Calculated properties

[r2SCAN molecular dynamics] initially bare Al(111), then modified (added O: 4.8 per nm²), recoil ejection of Al from the surface, kick along the outward normal to the Al atom, which has 8 Al-Al and 2 Al-O bonds to the surface and lies 0.70 Å below the highest atom, 0.83 nm² cell at 0 K, one trajectory after a recoil of 6.754 eV: potential energy change ΔV at 7.85 fs along the trajectory = 0.38 eV, potential energy change ΔV at 15.95 fs along the trajectory = 0.62 eV, potential energy change ΔV at 22.92 fs along the trajectory = 1.20 eV, potential energy change ΔV at 31.96 fs along the trajectory = 2.20 eV, potential energy change ΔV at 42.26 fs along the trajectory = 3.01 eV, potential energy change ΔV at 52.21 fs along the trajectory = 3.73 eV
[transition-state theory on r2SCAN+rVV10] organosilicate glass (SiCOH) with CH2 as a quarter of its bridges (modelled as Si32C16O48H32), reaction Si-O + CH3OH → Si-OCH3 + H-O of one molecule with one Si-O bond, at one 1.64 Å bond picked for a low transition state, with the attacked Si bonded to 3 O and 1 C, and the leaving O to 2 Si at an angle of 131° to the bond (remark: not checked against measurements; the glass is a bond-switching model; the highest of 2 saddles; rough, as the saddle's unstable mode wasn't resolved; no tunnelling or back reaction): log₁₀(k0/s⁻¹) at 900 °C, with the zero-point term absorbed into the prefactor k0 = 11.3
[PBEsol ΔSCF on r2SCAN+rVV10 geometries] Si0.5Ge0.5(100)-(2×1), with one Cl on each dimer atom, O atom (in O3Ru; bonded to Ru) of reacted RuO4 (split into O2Ru (on Ge and Si), O (on Ge and Si) and O (on Si)), coverage 0.82 per nm² (remark: not checked against measurements; one random arrangement of the alloy; other products may be lower; less sure, as electrons probably drifted into a level that the hole pulls down): O 1s binding energy shift relative to O bonded to Ru in gas-phase RuO4 = -3.18 eV
[DD-PBE0] interstitial H in amorphous In-Si-Zn oxide (In:Si:Zn = 3:1:2), 145-atom sample no. 3, Fermi level at the conduction band minimum, against ½H2 (remark: a learned potential made the glass; not checked against measurements): formation energy of the energetically most favourable site, charge +1 = -0.49 eV, formation energy E_f at the most favorable site for charge -1, with the -1 state restricted to the hydride = -0.26 eV, formation energy E_f at the most favorable site for OH with two neighboring trapped electrons at charge -1 = -0.71 eV
[r2SCAN+rVV10] freestanding (112)-oriented tetragonal Hf0.5Zr0.5O2 (P42/nmc) thin film with a thickness of 8 cation layers, Miller indices referred to a 3.6 × 3.6 × 5.2 Å cell, alternating Hf and Zr planes, 1 O each replaced by 2 Cl per surface per 37 Å² cell (remark: not checked against measurements; it may have no barrier to the lower form; only metastable): mean cation q_Bader (cation layer 7 from the higher-E_vac face) = 2.66 e, mean cation q_Bader (cation layer 8 from the higher-E_vac face) = 2.61 e
[r2SCAN+rVV10] GeS2 glass, reaction S-S + H2O → S-OH + H-S of one molecule with one S-S bond, at one 2.06 Å bond picked as typical, with the attacked S bonded to 1 S and 1 Ge, and the leaving S to 1 S and 1 Ge at an angle of 102° to the bond, before the molecule comes (remark: a learned potential made the glass): Bader effective charge of the S being attacked = -0.32 e, Bader charge on the leaving S atom = -0.32 e
[CCSD(T)//ωB97X-D3(BJ)] gas-phase dissociation SbMe2Ph → SbMe2 + Ph (remark: not checked against measurements): bond dissociation energy at 0 K = 3.00 eV
[rev-vdW-DF2] SiH3CH3* on Ni/Si-terminated NiSi(111) bearing 0.6 pre-adsorbed 1,4-diisopropyl-1,4-diazabutadiene (iPr-dad) molecules per nm², 1.54 nm² cell, iPr-dad: 1,4-diisopropyl-1,4-diazabutadiene (remark: this method missed its lab check on clean surfaces; an adsorbed state may be short-lived): adsorbate binding energy (negative = attractive) = -0.39 eV
[rev-vdW-DF2] Si(001)-(2×1) surface terminated with hydrogen except at the reaction site, band of the Ge-Si stretch of SiH3 bonded to Ge (one mode per cell) at the reacting site after the step Si2H6(g) → SiH3* + SiH3* (at neighbouring atoms of two dimers in one row (bare Si and bare Ge)), cell area 2.4 nm² (remark: not checked against measurements; the product may have lower forms; less sure, as it couples to atoms that were held): integrated IR absorption intensity per cell, polarised along the surface normal = 0.0 km/mol
[PBEsol ΔSCF on r2SCAN+rVV10 geometries] (101) face of alpha-cristobalite SiO2 carrying 4.9 hydroxyls per square nanometre as single silanols, C atom (in C6H17HfN2; bonded to 3 H and N; 3.9 Å above the adsorbate-free surface's top heavy atom) of the adsorbed product of the step O-Hf(NEtMe)3* + H2 → O-HfH(NEtMe)2* + HNEtMe (earlier: Hf(NEtMe)4 binds at O-H and loses NEtMe as HNEtMe), coverage = 0.61/nm2 (remark: not checked against measurements; the product may have lower forms): core-level shift of C 1s, referenced to C bonded to 3 H and N in isolated Hf(NEtMe)4, mean of 4 such atoms = -0.09 eV
[r2SCAN with a full core hole] non-crystalline In-Zn oxide of metal composition In:Zn = 1:2, O atom (neighbours Zn at 1.99 Å (which has 4 O), Zn at 2.01 Å (4 O), Zn at 2.01 Å (4 O), In at 2.08 Å (4 O); 2.63 Å from the defect) at an O vacancy (charge 0; the missing O was bonded to 2 In and 1 Zn; nearest metals In at 1.6 Å, Zn at 1.6 Å, In at 2.1 Å, Zn at 2.9 Å and Zn at 3.2 Å), broadening = 1 eV, energy calibrated to expt. ZnO peak (remark: such values missed their lab check; a learned potential made the glass): onset energy of the oxygen K-edge NEXAFS spectrum at the 0.25 Mb level = 531.22 eV, center of mass of the O K-edge XAS spectrum between 528 and 548 eV = 538.47 eV, position of the 1st of 2 absorption peaks at the O K edge = 535.7 eV, O K-edge NEXAFS peak energy (2nd peak out of 2) = 537.3 eV
[binary-encounter-Bethe (BEB) theory on G0W0 levels//ωB97X-D3(BJ)] gaseous GaMe2(OSiH3), name: dimethyl(siloxo)gallium (remark: not checked against measurements): electron kinetic energy at the ionisation cross-section peak (E_peak) = 74 eV
[r2SCAN] non-crystalline In-Zn oxide of metal composition In:Zn = 1:1, O atom (bonded to 2 In and 2 Zn; 3.23 Å from the defect) at an O vacancy (charge +2; the missing O was bonded to 2 In and 2 Zn; nearest metals In at 2.2 Å, Zn at 2.3 Å, Zn at 2.5 Å, In at 2.7 Å and Zn at 2.9 Å) (remark: not checked against measurements; a learned potential made the glass; includes a lasting rearrangement of the glass; without the cell's charged background, about 0.2 eV higher per unit of positive charge; with the core hole its sign may differ): initial-state chemical shift of the O 1s binding energy from its mean in the defect-free film = 0.49 eV, ΔEB(O 1s, initial state) with respect to the same site in the defect-free cell = 0.10 eV
[PBEsol on HSE06 geometries] m-HfO2, Lu_Hf-F_O, charge -1, spin 1/2, on the O site with 3 Hf at a mean 2.08 Å, about C1 symmetry, nucleus: F with 2 Hf at 2.16 to 2.22 Å, 1 Lu at 2.23 Å and 1 O at 2.48 Å, part of the defect, 2.16 Å from the atom with the most spin: Voronoi spin population of the atom = 0.009 electrons
[rev-vdW-DF2 with HSE06 band edges] zinc-blende BP (space group F-43m), Pb on B's site, with the pure elements as reservoirs (remark: not converged with the cell's size; not checked against measurements): midgap formation energy = 6.57 eV, favored charge state for the Fermi level at the gap center = 1 e
[CCSD(T) with measured sublimation enthalpies and rev-vdW-DF2's formation energy of the solid] balanced reaction MoO2Br2(g) + 8/3 SiH3CH3(g) → MoSi2(s) + 2/3 SiBr3CH3(g) + 2 CO(g) + 7 H2(g): change in enthalpy on reaction, ΔH, at 298 K = -0.26 eV
[HSE06 ΔSCF on r2SCAN+rVV10 geometries] GaN(10-10), with one F on each top Ga and one H on each top N, Mo atom (in Cl2MoO2; bonded to 2 O and 2 Cl, and to 2 F of the surface) of reacted MoO2Cl2 (turned into Cl2FMoO2 (with F from the slab, on F and Ga)), coverage = 1.01/nm2 (remark: its lab check passed, but had no case like this; its calibration, in a metal, may not carry over; other products may be lower; less sure, as electrons probably drifted into a level that the hole pulls down; functionals disagree widely; less sure for a transition metal in a compound): binding energy Eb of the molybdenum 3d5/2 level with respect to the vacuum level of the surface without adsorbates (calibrated to one measured line) = 239.88 eV
[r2SCAN+rVV10] acetic acid adsorbed on bare tetragonal SrTiO3(001), SrO-ended, molecular adsorbate, areal density 0.83 nm⁻² (remark: the real surface's reconstruction is left out; at best metastable, as a reacted form is lower in r2SCAN+rVV10): surface preparation energy (distortion to the adsorption geometry) = 1.08 eV, E(adsorbate in adsorbed geometry) − E(relaxed free adsorbate) = 3.14 eV, interaction energy between the distorted adsorbate and distorted surface = -6.13 eV, change in nonlocal dispersion energy on adsorption = -0.28 eV
[PBEsol] bare amorphous InGaZnO4, band of the antisymmetric C-H stretch of CH3 bonded to Ga (2 modes per cell) at the reacting site before the step AlMe2* → AlMe* + Me* (earlier: AlMe3 monomer dissociates at its bond to Me), 1.2 nm² cell (remark: such values missed their lab check in r2SCAN+rVV10; one small patch, and a learned potential made the glass): intensity-weighted mean harmonic frequency = 3064 cm⁻¹
[r2SCAN+rVV10] clean Ge(001)-(2×1), reaction Si2H6(g) → Si2H5* + H* (dissociative adsorption; Si2H5 goes to the P atom and H to the Ge atom) at the two atoms of one dimer (bare Ge and bare P), 2.56 nm² surface cell: change in activation energy on including ZPE, with the adsorbed state as the initial state = -0.04 eV, ZPE correction to the apparent activation barrier, measured from the separated reactants = -0.02 eV, ΔE_ZPE of adsorption, prior to reaction = 0.02 eV, zero-point vibrational energy (ZPVE) correction to the reaction energy of the product relative to the separated reactants = 0.03 eV
[r2SCAN] amorphous Ga2O3, Ga atom (bonded to 4 O; 3.89 Å from the defect) at an O vacancy with one H 2.6 Å away (charge -1; as H on metal; the missing O was bonded to 4 Ga; the metals nearest to the vacant site are Ga at 1.5 Å, Ga at 1.8 Å, Ga at 2.3 Å, Ga at 2.3 Å and Ga at 3.3 Å) (remark: not checked against measurements; a learned potential made the glass; metals trap two of the electrons; without the cell's charged background, about 0.2 eV higher per unit of positive charge; with the core hole its sign may differ): initial-state chemical shift of the Ga 1s binding energy from its mean in the defect-free film = -0.38 eV, ΔEB(Ga 1s, initial state) with respect to the same site in the defect-free cell = 0.06 eV
[r2SCAN + T-matrix] BN (space group F-43m), point defect W_B, electrically neutral, paramagnetic with 1 unpaired e⁻ (remark: not checked against measurements; leaves out scattering by the defect's spin or reorientation; the force constants are rough): frequency of the lowest phonon-scattering resonance, sharp or broad, determined from scattering phase shifts = 2.8 THz
[HSE06 on r2SCAN+rVV10 geometries] wurtzite GaN with Ca on 8.33% of the cation sites and Hf on 8.33% of the cation sites, (0001) film at -2% biaxial strain, one quasi-random Ga40Ca4Hf4N48 cell, uniform polarization reversal through the layered hexagonal structure (remark: not checked against measurements): polarization switching barrier = 542.7 meV per formula unit
[r2SCAN on r2SCAN+rVV10 geometries] β-Si3N4(0001) with 6.0 F and 6.0 NH per nm², intact adsorbed ZrCl4, coverage 0.67 per nm²: change in vacuum level on adsorption (after minus before) = 0.42 eV
[PBEsol] a single Os adatom on Cu(111) (remark: the same calculation in r2SCAN+rVV10 missed its lab check on barriers): hopping barrier along the easiest diffusion direction = 0.052 eV
[PBEsol with spin–orbit coupling + Landauer transport] fcc Ir Σ3(112)[1-10] symmetric tilt GB with H solute, at interstitial sites, 2.76 atoms nm⁻² of solute (remark: the same calculation in r2SCAN missed its lab check on pure metals' clean boundaries; may not be converged; the boundary changed form in its last relaxation): ΔRA relative to the clean boundary = -0.026 fΩ m², ASR (area-specific resistance) = 0.575 fΩ m², mean electron reflectance = 52.2 %, ballistic Landauer conductance per unit area = 0.9078 ×10¹⁵ S/m²
[r2SCAN] aluminum nitride (AlN), H_i-Vac_N, charge -1, C1 but nearly Cs symmetry, local vibrational mode: the highest of 3: H→D isotope shift of the defect's harmonic vibrational frequency = -617.7 cm⁻¹, harmonic H/D frequency ratio with the defect's H replaced by D = 1.402
[HSE06+rVV10 on r2SCAN+rVV10 geometries] one Sr atom on suspended single-layer 1H-MoSe2 with one O substituting for Se on the upper side (remark: not checked against measurements; assumes that the spin changes freely): out-of-plane diffusion barrier across the sheet from the top side, from the landing site = 4.91 eV, energy barrier for penetration through the sheet from below, measured from the landing site = 3.72 eV
[HSE06 on r2SCAN geometries] a-In–Ga–Zn–O with cation ratio In:Ga:Zn = 1:1:2, O atom (bonded to 2 In, 1 Ga and 1 Zn; 3.89 Å from the defect) at an O vacancy (charge 0; the missing O was bonded to 1 In and 2 Zn; nearest metals Zn at 1.9 Å, Zn at 2.0 Å, Ga at 2.7 Å, In at 2.7 Å and Zn at 3.5 Å) (remark: such values missed their lab check; a learned potential made the glass): ¹⁷O NMR quadrupolar coupling parameter C_Q = -1.94 MHz
[LAK ΔSCF on r2SCAN geometries] a-In–Ga–Zn–O with cation ratio In:Ga:Zn = 2:3:1, nearest metal to an H on metal at an O vacancy holding two H (charge 0) (remark: not checked against measurements; a learned potential made the glass; some sites include a lasting rearrangement of the glass): In 3d core-level binding energy shift relative to the In average in the defect-free film (maximum over 5 sites where the atom is In) = 0.18 eV, 1-sigma scatter of the In 3d core-electron binding energy shift (ΔCEBE) across 5 sites where the atom concerned is indium = 0.18 eV
[LAK on r2SCAN geometries] amorphous Ga-Zn oxide (Ga:Zn = 2:1), Ga atom (neighbours O at 1.84, 1.85, 1.86, 1.99 and 2.16 Å; nearest metal Zn at 2.98 Å; 4.64 Å from the defect) at an O vacancy (charge +1; the missing O was bonded to 3 Ga; nearest metals Ga at 1.6 Å, Ga at 2.1 Å, Ga at 2.2 Å, Ga at 3.1 Å and Zn at 3.3 Å) (remark: not checked against measurements; a learned potential made the glass; the isotropic part lacks core polarization; this form is never the stable one in HSE06): ⁶⁹Ga Fermi-contact hyperfine constant = 30.5 MHz, smallest-magnitude principal value of the ⁶⁹Ga hyperfine tensor = 28.2 MHz, principal value of A(⁶⁹Ga) with the second-largest magnitude = 28.5 MHz, gallium-69 principal hyperfine parameter A of largest magnitude = 34.8 MHz
[PBEsol (partly with r2SCAN force constants) + T-matrix and Boltzmann transport] alpha-Al2O3, point defect Fe_i, defect conc. 1E20/cm³, zero charge, 2 unpaired e⁻, directional avg. (remark: the same calculation in r2SCAN missed its lab check; leaves out scattering by the defect's spin or reorientation; may not be converged in the phonon mesh): lattice thermal conductivity at 300 K with a boundary scattering length of 20 nm = 9.95 W/mK, lattice thermal conductivity at 300 K with a boundary scattering length of 100 nm = 14.6 W/mK, lattice thermal conductivity at 300 K with a boundary scattering length of 1000 nm = 20.2 W/mK